DFT results

When AlGa2InP3Sb (Cm, #8) is calculated with r2SCAN+D3(BJ) (remark: doubtful: it includes the strain energy of another functional's geometry), the energy of mixing from In3AlP3Sb and Ga3AlP3Sb in the R3m structure is 14.62 meV/atom.